## initially bare Ge(100), with buckled dimers (p(2×2)), then modified (added HCl: 1.6 per nm²), recoil ejection of H from the surface, kick along the outward normal to the H atom, which has 1 H-Ge bond to the surface and lies 0.51 Å below the highest atom, 1.28 nm² cell at 0 K, one trajectory after a recoil of 3.286 eV
r2SCAN molecular dynamics results
kinetic energy of the H along the normal (at 2.28 fs): 2.24 eV
kinetic energy of the H along the normal (at 5.34 fs): 0.94 eV
kinetic energy of the H along the normal (at 10 fs): 0.42 eV
kinetic energy of the H along the normal (at 16.69 fs): 0.20 eV